DFT results

Crystal	Space group	Theory	Result
Ca4FeN4	Ibca, #73	r2SCAN shifted to the HSE06 gap	refractive index extrapolated to infinite wavelength 2.65; ε∞ 7.04; optical constant n at 589 nm 3.31; Δn(λ → ∞) 0.164; Δn(589 nm) 0.179; photon energy hν at the 1 per micron onset of direct absorption 1.92 eV
Ti5Rh3	P4/mmm, #123	r2SCAN meta-GGA	λ_dip (reflectance) 390 nm; reflectivity at the bottom of the spectral dip 49 %
ZrPd5Ge	P4/mmm, #123	r2SCAN meta-GGA	average QTAIM charge of Zr 1.84 e; average QTAIM charge of Pd -0.45 e; average QTAIM charge of Ge 0.43 e
Y2Co12Si7	P-6, #174	r2SCAN meta-GGA	shear elastic modulus 86.8 GPa; Young's modulus 224 GPa; Poisson's ratio σ 0.29; ρ_calc 6.94 g/cc; bulk modulus under hydrostatic loading 178 GPa; universal anisotropy index A^U 0.29
IrPtSn2	Pmma	r2SCAN meta-GGA	volume-normalised absorption cross-section of a small spherical particle in water over 400–700 nm 19 μm²/μm³; volume-normalised absorption cross-section of a small spherical particle in water over 700–1350 nm 7.4 μm²/μm³
YTiAl4	F-43m, #216	r2SCAN meta-GGA	Y-site Vzz 0.00 ×10²¹ V/m²; Ti-site Vzz 0.00 ×10²¹ V/m²; Al-site Vzz 0.55 ×10²¹ V/m²; η of the EFG at Al 0.00; unsigned quadrupole coupling constant (QCC) of Al 1.94 MHz; frequency of the uppermost Al NQR line 0.581 MHz
Tl2InMoF6	Pmmn, #59	r2SCAN+U	hole mass mh along the layers 2.5 m0; effective hole mass for density of states calculations 2.3 m0; effective density of states for holes at T = 300 K 8.7e+19 cm^-3; energy separation to the next valence band of the same spin 0.00 eV; separation of the valence-band edges of the two spin channels 0.30 eV
La2Pt3CuSi4	P-4m2, #115	r2SCAN meta-GGA	shear elastic modulus 64.8 GPa; Young's modulus 169 GPa; Poisson's ratio σ 0.30; ρ_calc 9.55 g/cc; bulk modulus under hydrostatic loading 144 GPa; universal anisotropy index A^U 0.37
RbBiSiTe4	P21/m, #11	r2SCAN+rVV10	dNN(Si–Te) 2.48 Å; dNN(Bi–Te) 3.05 Å; dNN(Rb–Te) 3.54 Å
La3Pt4Sn4	Immm, #71	r2SCAN meta-GGA	real part of the dielectric function at 633 nm 1.1; ε″(633 nm) 11
CaFeGaO4	Cmcm, #63	HSE06 hybrid DFT	largest absolute integrated magnetization in any Fe atomic sphere 3.82 μB; largest absolute integrated magnetization in any O atomic sphere 0.15 μB
Na3Sc2InSe6	C2/m, #12	r2SCAN shifted to the HSE06 gap	refractive index extrapolated to infinite wavelength 2.54; ε∞ 6.46; optical constant n at 589 nm 2.85; Δn(λ → ∞) 0.221; Δn(589 nm) 0.421; photon energy hν at the 1 per micron onset of direct absorption 2.39 eV